the reaction AlClF* → AlF* + Cl* on Al-terminated Al3Ti(110) was studied in RPBE//rev-vdW-DF2, where its E_TS − E_IS, with the adsorbed reactant as initial state equals 0.45 eV.
Cl-substituted tetragonal MoSi2(112) (Si-terminated, one Si → Cl, site depth 2.5 Å) was studied in RPBE on rescaled rev-vdW-DF2 geometries (remark: the same calculation in rev-vdW-DF2 missed its lab check on pure metals; metastable, as a structure with a displaced host atom lies lower), where its ΔE for host + HCl(g) → host with Cl replacing one Si + ½ H2(g) + Si(s) equals 4.18 eV and its impurity segregation energy, E(this site) − E(same site type 4.4 Å deep) equals -0.15 eV.
Within ωB97X-D3(BJ), gaseous TaMe⁺ (quartet, cation of: methyltantalum) is found to have a ZPVE of 0.904 eV, a smallest harmonic wavenumber of 415 cm-1 and a maximum harmonic wavenumber ν̃_max of 3105 cm-1.
Within RPBE at r2SCAN's lattice, interstitial C next to interstitial N in diamond cubic Si in Fd-3m (charge -1, Cs symmetry, local vibrational mode: the highest of 6, mainly a stretch of Si-C) is found to have an ω_harm (64-site cell, 1 k-point) of 1130 cm-1.
Within ωB97M-V//ωB97X-D3(BJ), the gas-phase dissociative electron attachment e⁻ + GeH2MeCl → GeH2Me + Cl⁻ (remark: not checked against measurements) is found to have a thermodynamic threshold energy at 0 K of 0.66 eV.
Within HSE06 (relaxed in HSE06), a single Cl-for-O substitution in an amorphous oxide with cation composition In:Ga:Zn = 2:1:2 (fourfold O site in the pristine host, with Zn at 2.01 Å and In at 2.08, 2.19 and 2.24 Å) (remark: a learned potential made the glass; not checked against measurements; one site in one model; the ion has left its site, so it's more like an interstitial near a neutral vacancy) is found to have a (+1/-1) level's depth below the conduction band minimum of -0.44 eV.
Within HSE06 ΔSCF, a Si atom (bonded to 4 O at 1.60 to 1.63 Å; 3.1 Å from the defect's centre; 1.4 Å into the amorphous SiO2 from the interface) at interstitial H (charge -1; 3.3 Å into the amorphous SiO2 from the interface) in a stack of SiO2 on Si0.75Ge0.25(001) pseudomorphic to Si (remark: atoms' shifts narrowly missed their lab check; one small model of the interface; the alloy is an ordered stand-in; a bond of the stack has broken; the frozen core made Si's shifts 12% too large in test molecules) is found to have a change in the same atom's Si 2p binding energy on introducing the defect of -0.32 eV.
HNEt2 adsorbed on Ru(0001), with a quarter layer of O in hcp hollows (2×2) (molecular adsorbate, areal density 0.99 nm⁻²) was studied in rev-vdW-DF2 (remark: not checked against measurements), where its adsorbate binding energy E_b (more negative = stronger binding) equals -1.45 eV.
Within HSE, interstitial H in amorphous In-Ga-Zn oxide (In:Ga:Zn = 3:1:2) (remark: a learned potential made the glass; not checked against measurements; in r2SCAN it would probably ionise first at some sites) is found to have a SD over sites of the lowest one-hop barrier, H moving among the metal atoms, q = -1 of 0.40 eV.
Within GGA-PBEsol, randomly placed Al atoms on Ni sites in Ni2Al3 in P-3m1, #164 (Ni-site fraction 8%, overall site fraction 3.0/100) is found to have a density of states at the Fermi level of 0.25 states/(eV atom).
gaseous GeI2⁻ (doublet, anion of: diiodogermylene) was studied in ωB97X-D3(BJ), where its harmonic wavenumber of normal mode 1 of 3 in order of increasing frequency equals 61 cm-1, its harmonic wavenumber of normal mode 2 of 3 in order of increasing frequency equals 194 cm-1 and its harmonic wavenumber of normal mode 3 of 3 in order of increasing frequency equals 206 cm-1.
An O atom (bonded to 2 Ga at 1.93 to 2.00 Å, 1 Zn at 1.97 Å and 1 In at 2.36 Å; 2.4 Å from the defect's centre; 4.7 Å into the amorphous InGa3Zn2O8 from the interface) at an O vacancy (charge 0; 4.1 Å into the amorphous InGa3Zn2O8 from the interface) in a stack of amorphous HfO2 on an amorphous InGa3Zn2O8 substrate was studied in HSE06 ΔSCF (remark: atoms' shifts narrowly missed their lab check; one small model of the interface; includes a wider rearrangement of the stack), where its ΔE_B(O 1s) referenced to the average line position inside the a-InGa3Zn2O8 layer without the defect equals 0.37 eV.